Computed values

We ran r2SCANh on Mg15BeSnSi15As32 (space group P1) and found that its E$_f$ is -0.4 eV/atom.
We ran DFT-r2SCAN on the Hf-Ni-Pd compound Hf$_4$Ni$_3$Pd$_9$ (space group P$\bar{6}$m2, No. 187) and found that its E$_f$ is -0.7 eV/atom.
When Ba$_2$La$_5$As$_3$S$_4$ (space group R3m, No. 160) is calculated with DFT-r2SCAN, the E$_f$ is -2.2 eV/atom.
When ZrNbTe$_4$ (zirconium niobium telluride) (space group Cmcm, No. 63) is calculated with r2SCAN+D4, the E$_f$ is -0.7 eV/atom.
We ran DFT-r2SCAN on the Cr-Rh compound CrRh$_2$ (space group P6$_3$/mmc, No. 194) and found that its E$_f$ is -0.1 eV/atom.
When Li$_{12}$Mg$_3$Hf$_2$Zr$_7$N$_{18}$ (space group C2/m, No. 12) is calculated with DFT-r2SCAN, the E$_f$ is -1.4 eV/atom.
We ran DFT-r2SCAN on Ni3Pt2Ga10 (space group I4/mmm) and found that its E$_f$ is -0.4 eV/atom.
We ran DFT-r2SCAN on W$_5$ReSi$_{12}$ (tungsten rhenium silicide) (space group Cmmm, No. 65) and found that its E$_f$ is -0.3 eV/atom.
We ran DFT-r2SCAN on Hf3Sn2B3 (space group Imma) and found that its E$_f$ is -0.6 eV/atom.
We ran DFT-HSE06 on LiGa$_3$O$_2$N$_2$ (space group Pmc2$_1$, No. 26) and found that its E$_f$ is -1.3 eV/atom.
We ran r2SCAN+rVV10 on BPS$_4$ (space group I$\bar{4}$, No. 82) and found that its E$_f$ is -0.4 eV/atom.
We ran r2SCAN+rVV10 on HgCd4ZnTe2Se4 (space group C2) and found that its E$_f$ is -0.6 eV/atom.